Ti2Ta2Ru3Cu (R3m) was studied in HSE06, where its N(E) within ~0.2 eV of E_F equals 0.374 states/eV per atom.

Within HSE06, the Bi₄Pt₃Te₂(10-10) surface (P31m, no. 157) (12.2 Å slab) is found to have a N(E) within ~0.2 eV of E_F of 0.403 states/eV per atom.

Within AM05, the (100) surface of ZrCoPt2 (I4/mmm) (3.9 Å film) is found to have a N(E) within ~0.2 eV of E_F of 1.198 states/eV per atom and a largest on-site spin moment of 1.655 Bohr magnetons.

Within r²SCAN+D3(BJ), Ta₂Se (P4/nmm, no. 129) is found to have a N(E) within ~0.2 eV of E_F of 0.612 states/eV per atom.

The (11-20) surface of Mn2AuC (R-3m) (7.2 Å film) was studied in HSE06, where its N(E) within ~0.2 eV of E_F equals 0.301 states/eV per atom, its spin polarization around the Fermi energy equals -1.73 % and its largest on-site spin moment equals 3.465 Bohr magnetons.

A sheet of SbSe (C2/m, no. 12) (3 monolayers) was studied in TM, where its N(E) within ~0.2 eV of E_F equals 0.069 states/eV per atom.

the MnMgSi(1 0 0) surface (P4/nmm, no. 129) (7.6 Å slab) was studied in LDA, where its N(E) within ~0.2 eV of E_F equals 0.617 states/eV per atom, its spin polarization around the Fermi energy equals -7.90 % and its largest on-site spin moment equals 3.058 Bohr magnetons.

the Cu₉Ag(1 1 0) surface (P4/mmm, no. 123) (7.3 Å slab) was studied in HSE06, where its N(E) within ~0.2 eV of E_F equals 0.269 states/eV per atom.